Calculated properties

## trigonal ordered Ga0.5Al0.5As (P3m1, #156), +1.5% biaxial strain in the (0001) plane
DFT-PBE results
average electron effective mass: 0.07 mₑ